Computed values

[PET-OMat-S (machine-learned potential)] In2LaNaI6 (space group R3), uniaxially strained by -1.5% along [0001]: mean atomic volume = 46.6 Å3/atom